Computed values

Crystal  Symmetry  Case  Functional  Result  measured
Pd2SeTe  P-6m2  -  DFT-PBE  length of lattice vector a 4.061 Å; unit cell dimension c 5.725 Å; ρ 8.519 g/cm3; average nearest-neighbor distance 2.741 Å; min. Pd–1NN distance 2.735 Å; maximum first-shell bond length around palladium 2.907 Å  -
monoclinic F4NiSn  C2/c, monoclinic  -  PBE+U  length of lattice vector a 9.895 Å; cell parameter along the b axis 5.987 Å; unit cell dimension c 12.96 Å; β angle of the conventional unit cell 95.80 °  -
orthorhombic Al4AsP2Sb  Pmm2, orthorhombic  at a pressure of 2 GPa  DFT-PBEsol  length of lattice vector a 3.991 Å; cell parameter along the b axis 7.993 Å; unit cell dimension c 5.631 Å; ρ 3.388 g/cm3; average nearest-neighbor distance 2.414 Å; min. Sb–1NN distance 2.578 Å  -
hexagonal Ba3Cr2IrO9  P63/mmc, hexagonal  -  PBE+U  length of lattice vector a 5.763 Å; unit cell dimension c 14.11 Å  -
rhombohedral Au4InSn  R3, rhombohedral  -  DFT (r2SCAN)  length of lattice vector a 5.615 Å; unit cell dimension c 13.22 Å; ρ 14.09 g/cm3; average nearest-neighbor distance 2.824 Å  -
tetragonal Al2BaHfO6  P4/mmm, tetragonal  -  DFT-PBEsol  length of lattice vector a 3.731 Å; unit cell dimension c 7.433 Å; ρ 7.475 g/cm3; average nearest-neighbor distance 1.991 Å  -
monoclinic SnTe4Zr  P2/m, monoclinic  under uniaxial strain of +3% in the [001] direction  PBE+D3(BJ)  length of lattice vector a 6.259 Å; cell parameter along the b axis 3.897 Å; unit cell dimension c 7.571 Å; ρ 6.478 g/cm3; average nearest-neighbor distance 2.911 Å; min. Te–1NN distance 2.888 Å  -
SiO2  Ima2  -  DFT-PBEsol  length of lattice vector a 9.853 Å; cell parameter along the b axis 8.622 Å; unit cell dimension c 5.144 Å; ρ 1.827 g/cm3; average nearest-neighbor distance 1.616 Å; min. O–1NN distance 1.609 Å  SiO2 (amorphous, fused quartz): density = 2200 kg/m³, or 2.2 g/cm³ (298 K)
trigonal Cr3CuO8Y  P3m1, trigonal  -  PBE+U  length of lattice vector a 5.934 Å; unit cell dimension c 5.075 Å  -
tetragonal BaTiO3  P4mm  -  DFT-PBEsol  length of lattice vector a 3.967 Å; unit cell dimension c 4.070 Å; ρ 6.044 g/cm3; average nearest-neighbor distance 2.089 Å; min. Ti–1NN distance 1.840 Å; maximum first-shell bond length around titanium 2.230 Å  a = 3.98, c = 4.01 Å (tetragonal perovskite, 298 K), density = 6.04 g/cm³
TiCoGa5  P4/mmm  -1% uniaxial strain along [001]  DFT-PBE  length of lattice vector a 4.092 Å; unit cell dimension c 6.439 Å; ρ 7.014 g/cm3; average nearest-neighbor distance 2.535 Å; min. Ga–1NN distance 2.430 Å; maximum first-shell bond length around gallium 2.893 Å  -
tetragonal O5TaV  I4mm, tetragonal  at a pressure of 2 GPa  DFT-PBEsol  length of lattice vector a 5.088 Å; unit cell dimension c 9.083 Å; ρ 4.405 g/cm3; average nearest-neighbor distance 1.793 Å; min. O–1NN distance 1.745 Å; maximum first-shell bond length around oxygen 1.918 Å  -